Simulation summary

Formula & System & Theory & Remark & Binding energy (positive if they attract) (S_O(+6) + F_i(-1) → S_O–F_i(+5)) [eV] \\
\hline
m-HfO$_{2}$ & substitutional S impurity at the O site neighboring F in an interstitial position & HSE06 hybrid DFT & S_O–F_i(+5) can rearrange into a lower defect; the host may rearrange around S_O–F_i(+5); S_O–F_i(+5) may not be converged; S_O–F_i can rearrange into a lower defect; the host may rearrange around S_O(+6); S_O(+6) may not be converged; F_i can rearrange into a lower defect & 2.89 \\